First-principles data

When the loss of one H atom from adsorbed CH3NC to the Ir(111) surface, leaving CH2NC* and H* is calculated with r2SCAN+rVV10//rev-vdW-DF2 (remark: not checked against measurements), the reaction energy (each species adsorbed separately) is 0.13 eV.
When the reaction CuCl* + BH2* → Cu* + BH2Cl* on Cu(111) is calculated with r2SCAN+rVV10//rev-vdW-DF2 (remark: this method puts whole depositions too far uphill), the reaction energy (each species adsorbed separately) is 0.08 eV.